First-principles data

Task: estimate the r2SCAN meta-GGA result for orthorhombic Ti₂Cr₂AgCuS₈ [Imm2] (uniaxial strain ε = +1% along [100]).
Answer: cell length a 7.159 Å, unit-cell edge length b 7.189 Å, c lattice constant 10.02 Å, crystallographic density Dx 4.042 g cm⁻³, mean nearest-neighbour distance 2.360 Å and minimum distance from Ag to its nearest neighbors 2.413 Å

Task: estimate the DFT (PBE) result for a 2D sheet of ordered GeTe₀.₅Se₀.₅ (uniaxial ε = -1% along the shortest lattice translation).
Answer: cell length a 4.065 Å, unit-cell edge length b 4.409 Å, mean nearest-neighbour distance 2.624 Å, thickness between the outermost atoms 2.822 Å, minimum distance from Se to its nearest neighbors 2.530 Å and first-shell Se bond distance (max.) 2.675 Å

Task: estimate the DFT (PBEsol) result for monoclinic GaIn₃P₃Sb [Pm].
Answer: cell length a 7.263 Å, unit-cell edge length b 4.173 Å, c lattice constant 7.301 Å, crystallographic density Dx 5.005 g cm⁻³, mean nearest-neighbour distance 2.499 Å and lattice parameter β (conventional cell) 109.4 deg

Task: estimate the DFT (PBEsol) result for Ge7Si9 [Pm] (+1.2% biaxial strain in the (010) plane).
Answer: cell length a 7.931 Å, unit-cell edge length b 3.901 Å, c lattice constant 11.89 Å, crystallographic density Dx 3.645 g cm⁻³, mean nearest-neighbour distance 2.394 Å and minimum distance from Ge to its nearest neighbors 2.409 Å

Task: estimate the DFT (PBE) result for trigonal K₄SbTaO₆ [P3].
Answer: cell length a 6.127 Å, c lattice constant 6.589 Å, crystallographic density Dx 4.303 g cm⁻³, mean nearest-neighbour distance 2.206 Å, minimum distance from K to its nearest neighbors 2.527 Å and first-shell K bond distance (max.) 3.576 Å

Q: What does r2SCAN meta-GGA give for tetragonal Pd₂CeGe₂ [I4/mmm] (at 8 gigapascals)?
A: The cell length a is 4.185 Å, the crystallographic density Dx is 9.386 g cm⁻³, the mean nearest-neighbour distance is 2.580 Å and the average nearest-neighbor distance at the 16-coordinate Ce site is 3.231 Å.
When Pd2CeGe2 (CeAl2Ga2 type, I4/mmm) at ambient pressure is measured, a = 4.369, c = 10.055 Å.

Q: What does DFT (PBEsol) give for tetragonal GaInCu₂Se₄ [I4̄]?
A: The cell length a is 5.674 Å, the c lattice constant is 11.38 Å, the crystallographic density Dx is 5.689 g cm⁻³ and the mean nearest-neighbour distance is 2.426 Å.

Task: estimate the PBE+D3(BJ) result for monoclinic NbInP₂I₂ [P2/m].
Answer: cell length a 6.093 Å, unit-cell edge length b 3.752 Å, c lattice constant 6.957 Å, crystallographic density Dx 5.601 g cm⁻³, mean nearest-neighbour distance 2.610 Å and lattice parameter β (conventional cell) 102.6 deg